Simulation summary

| Compound | Space group | Case | Theory | Remark | Result |
|---|---|---|---|---|---|
| HfSiO4 | I41/amd | Al on Si's site next to F on O's site, charge +1, spin 1/2, about C1 symmetry, nucleus: F with 1 Al at 1.73 Å and 2 Hf at 2.19 to 2.48 Å, part of the defect, 2.78 Å from the atom with the most spin | HSE06 | in a test radical the isotropic part was over 25% off the all-electron value | a_iso(¹⁹F) -1.75 MHz; axial component b of the fluorine-19 hyperfine interaction (A∥ = a_iso + 2b) 8.20 MHz |
| monoclinic hafnium dioxide | - | Ba(Hf)–F(i) pair, charge 0, spin 1/2, about C1 symmetry, nucleus: F with 3 Hf at 2.17 to 2.66 Å, 2 O at 2.27 to 2.37 Å and 1 Ba at 2.40 Å, part of the defect, 3.02 Å from the atom with the most spin | r2SCAN on HSE06 geometries | a lower, rearranged state exists; in a test radical the isotropic part was over 25% off the all-electron value | a_iso(¹⁹F) -2.02 MHz; axial component b of the fluorine-19 hyperfine interaction (A∥ = a_iso + 2b) 1.95 MHz |
| sapphire (aluminium oxide) | - | F(O)–Zr(Al) pair, charge +1, spin 1/2, about C1 symmetry, nucleus: F with 2 Al at 1.79 to 1.98 Å and 1 Zr at 2.12 Å, part of the defect, 2.12 Å from the atom with the most spin | HSE06 | in a test radical the isotropic part was over 25% off the all-electron value | a_iso(¹⁹F) 149 MHz; axial component b of the fluorine-19 hyperfine interaction (A∥ = a_iso + 2b) 57.5 MHz |
| indium gallium zinc oxide | P2/m | W(In)–F(i) pair, Ga and Zn ordered in rows, charge +1, spin 1/2, on the In site with 6 O at a mean 2.19 Å, about Cs symmetry, nucleus: F with 2 In at 2.19 Å, 3 O at 2.21 to 2.46 Å and 1 Ga at 2.33 Å, part of the defect, 3.52 Å from the atom with the most spin | DD-PBE0 on HSE06 geometries | sensitive to the k-mesh; rough, as it's sensitive to the k-mesh | a_iso(¹⁹F) -5.02 MHz; axial component b of the fluorine-19 hyperfine interaction (A∥ = a_iso + 2b) -2.51 MHz |
| alpha-quartz GeO2 | P3121 | F on O's site next to Y on Ge's site, charge -1, spin 1/2, about C1 symmetry, nucleus: F with 1 Y at 2.16 Å and 1 Ge at 2.17 Å, part of the defect, 2.17 Å from the atom with the most spin | r2SCAN on HSE06 geometries | this charge is never the stable one; in a test radical the isotropic part was over 25% off the all-electron value | a_iso(¹⁹F) 608 MHz; axial component b of the fluorine-19 hyperfine interaction (A∥ = a_iso + 2b) 213 MHz |
| ordered Hf0.5Zr0.5O2 | Pc | C(O)–F(O) pair, polar orthorhombic phase, Hf and Zr in alternate (001) planes, charge 0, spin 1/2, on the O site with 1 Hf and 2 Zr at a mean 2.11 Å and the O site with 2 Hf and 2 Zr at a mean 2.19 Å, about C1 symmetry, nucleus: F with 2 Zr at 2.20 to 2.28 Å, 1 Hf at 2.26 Å and 1 O at 2.44 Å, part of the defect, 2.82 Å from the atom with the most spin | PBEsol on HSE06 geometries | this charge is never the stable one; in a test radical the isotropic part was over 25% off the all-electron value | a_iso(¹⁹F) -4.75 MHz; axial component b of the fluorine-19 hyperfine interaction (A∥ = a_iso + 2b) 2.32 MHz |
| 4H-SiC | P63mc | As on Si's site next to F on C's site, 4H polytype, charge +1, spin 1/2, on the hexagonal site of Si and the quasi-cubic site of C, about C1 symmetry, nucleus: F with 2 Si at 1.77 Å, part of the defect, 2.59 Å from the atom with the most spin | r2SCAN on HSE06 geometries | in a test radical the isotropic part was over 25% off the all-electron value | a_iso(¹⁹F) 409 MHz; axial component b of the fluorine-19 hyperfine interaction (A∥ = a_iso + 2b) 38.5 MHz |
| zircon (ZrSiO4) | - | F(O)–N(O) pair, charge +1, spin 1/2, about Cs symmetry, nucleus: F with 1 Si at 1.66 Å and 2 Zr at 2.34 to 2.61 Å, part of the defect, 2.61 Å from the atom with the most spin | DD-PBE0 on HSE06 geometries | - | a_iso(¹⁹F) -12.3 MHz; axial component b of the fluorine-19 hyperfine interaction (A∥ = a_iso + 2b) 2.27 MHz; spin density integrated over the atom's Voronoi cell -0.001 electrons |